- amorphous InGaZnO4 with a low mass density of 5.24 g cm⁻³, Ga atom (bonded to 4 O; 3.56 Å from the defect) at an O vacancy with one H 2.4 Å away (charge -1; as H on metal; the missing O was bonded to 1 Ga and 2 Zn; the metals nearest to the vacant site are Zn at 1.5 Å, Ga at 1.6 Å, Zn at 1.6 Å, Zn at 3.5 Å and Ga at 3.6 Å): r2SCAN (remark: not checked against measurements; a learned potential made the glass; metals trap two of the electrons, and in HSE06 such forms are almost never as stable as charge +1; without the cell's charged background, about 0.2 eV higher per unit of positive charge; with the core hole its sign may differ) Ga 1s binding energy shift in the initial-state approximation, relative to the Ga mean in the pristine film -0.23 eV, initial-state ΔBE(Ga 1s) vs. the same atom without the defect -0.06 eV
- non-crystalline In–Ga–Zn oxide with [In]:[Ga]:[Zn] = 1:1:2, Ga atom (bonded to 4 O; 3.70 Å from the defect) at an O vacancy holding two H (charge 0; as two H on metals; the missing O was bonded to 2 In and 2 Zn; nearest metals Zn at 1.8 Å, In at 2.2 Å, In at 2.4 Å, Zn at 2.6 Å and Ga at 3.3 Å): r2SCAN (remark: not checked against measurements; a learned potential made the glass; with the core hole its sign may differ) Ga 1s binding energy shift in the initial-state approximation, relative to the Ga mean in the pristine film 0.31 eV, initial-state ΔBE(Ga 1s) vs. the same atom without the defect -0.09 eV
- amorphous Ga2O3, Ga atom (bonded to 5 O; 3.71 Å from the defect) at interstitial H (charge -1; as H on metal; nearest metals Ga at 1.6 Å, Ga at 1.8 Å, Ga at 2.8 Å, Ga at 2.8 Å and Ga at 3.0 Å): r2SCAN (remark: not checked against measurements; a learned potential made the glass; usually not the lowest form at this charge; includes a lasting rearrangement of the glass; without the cell's charged background, about 0.2 eV higher per unit of positive charge; with the core hole its sign may differ) Ga 1s binding energy shift in the initial-state approximation, relative to the Ga mean in the pristine film -0.07 eV, initial-state ΔBE(Ga 1s) vs. the same atom without the defect 0.03 eV
- non-crystalline In-Ga oxide of metal composition In:Ga = 1:2, Ga atom (bonded to 4 O; 3.92 Å from the defect) at an O vacancy (charge +2; the missing O was bonded to 1 In and 2 Ga; nearest metals Ga at 2.0 Å, Ga at 2.1 Å, In at 2.2 Å, Ga at 3.3 Å and Ga at 3.5 Å): r2SCAN (remark: not checked against measurements; a learned potential made the glass; without the cell's charged background, about 0.2 eV higher per unit of positive charge; with the core hole its sign may differ) Ga 1s binding energy shift in the initial-state approximation, relative to the Ga mean in the pristine film 0.23 eV, initial-state ΔBE(Ga 1s) vs. the same atom without the defect 0.16 eV